DFT results

NbTaGe (No. 69) by DFT-r2SCAN → spectral reflectance R(λ) at 450 nm 52 %, spectral reflectance R(λ) at 550 nm 54 %, spectral reflectance R(λ) at 633 nm 55 %, spectral reflectance R(λ) at 650 nm 54 %
AuNbZrHf (No. 99) by DFT-r2SCAN → spectral reflectance R(λ) at 450 nm 49 %, spectral reflectance R(λ) at 550 nm 55 %, spectral reflectance R(λ) at 633 nm 59 %, spectral reflectance R(λ) at 650 nm 60 %